Computed values

Compound; Space group; System; Method; Total magnetization of the cell [μB]; Largest on-site spin moment [μB]
MnCsF4; P4/n; Zn_Mn, 1 out of 4; LDA; 11; 3.688
Bi2Si3O9; P6_3/m; Cr_Bi, 1 out of 4; r²SCAN; 3; 2.477